We ran r2SCAN+rVV10 on the ZrO2 (110) (polar orthorhombic hafnia structure)–Ir (001) interface and found that its interfacial separation is 2.06 Å.